{"compound": "L12 FeNi3", "space_group": "#221", "system": "Mo-on-Fe substitution, 25% Mo", "method": "DFT (PBEsol)", "lattice parameter a [angstrom]": 3.515, "average distance from the dopant site to its 12 nearest neighbors [angstrom]": 2.497, "relative change in volume per atom [%]": 2.386}
{"compound": "beryllium cadmium selenide (BeCdSe2)", "space_group": "#33", "method": "TASK", "calculated minimum direct band gap [eV]": 3.324}
{"compound": "AtCaHO", "space_group": "#12", "system": "I-on-At substitution, 1 in 8", "method": "DFT (PBEsol)", "lattice parameter a [angstrom]": 12.18, "lattice constant b [angstrom]": 4.142, "c-axis lattice parameter [angstrom]": 7.186, "average distance from the dopant site to its 2 nearest neighbors [angstrom]": 2.972, "relative change in volume per atom [%]": -0.597}
{"compound": "keatite (O2Si)", "space_group": "#96", "system": "neutral Si vacancy (site 2 of 2), 36-atom cell", "method": "DFT (PBEsol)", "net spin magnetisation per cell [μB]": 4, "largest single-site spin moment (m_max) [μB]": 0.797}
{"compound": "Cr-Al compound CrAl", "space_group": "#129", "system": "(100) face, 11.9 Å film", "method": "hybrid DFT (HSE06)", "electron work function [eV]": 4.21}
{"compound": "Nb7Ir6", "space_group": "R-3m", "system": "neutral Nb vacancy (8-fold site), 52-atom cell", "method": "DFT (r2SCAN)", "mean radial shift ⟨Δr⟩ of the defect's first neighbours (negative if inward) [angstrom]": -0.080, "maximum host-atom displacement [angstrom]": 0.583}
{"compound": "Ti2FeCoSb2", "space_group": "I-42d", "system": "(110) surface, 8.3 Å film", "method": "WC", "remark": "doubtful", "electron work function [eV]": 4.03}
{"compound": "calcium cobalt oxide (Ca5CoO6)", "space_group": "#12", "system": "neutral Ca self-interstitial, 36-atom cell", "method": "PBEsol+DMFT", "maximum long-time d-shell magnetic moment in the paramagnetic phase [μB]": 2.917, "instantaneous d-shell moment (maximum over sites) [μB]": 2.934}
{"compound": "La-Cr-Al compound La2CrAl3", "space_group": "#194", "system": "(10-10) face, 4.9 Å film", "method": "r²SCAN+rVV10", "electron work function [eV]": 2.87}
{"compound": "Cu-Ga-Al compound CuGaAl", "space_group": "#129", "system": "(100) face, 16.3 Å film", "method": "DFT-LDA", "calculated band-gap energy [eV]": 0.00}
{"compound": "CaNbO8VZr", "space_group": "#119", "method": "SevenNet-l3i5 (machine-learned potential)", "volume [Å³ per atom]": 13.8}
{"compound": "Ta-Mo-Rh compound Ta3Mo2Rh", "space_group": "#123", "system": "W-on-Mo substitution, 1 in 8", "method": "SOGGA", "average DOS within approximately ±0.4 eV of the Fermi level [states/eV per atom]": 0.649}
{"compound": "AgAsGa2Se2", "space_group": "#119", "system": "Sn-on-Ga substitution, 1 in 10", "method": "MACE-MPA-0 (machine-learned potential)", "substitution energy [eV]": 0.63}
{"compound": "Na-Sr-Bi compound NaSrBi", "space_group": "#189", "system": "(10-10) face, 14.4 Å film", "method": "hybrid DFT (HSE06)", "specific surface energy [J/m^2]": 0.60}
{"compound": "ordered AlP0.6Sb0.4 (100)", "space_group": "#44", "system": "4.1 Å film", "method": "hybrid DFT (HSE06)", "calculated minimum direct band gap [eV]": 2.646}
{"compound": "rubidium gold carbide (RbAuC2)", "space_group": "#123", "system": "(110) face, 12.6 Å film", "method": "SCAN", "calculated minimum direct band gap [eV]": 2.225}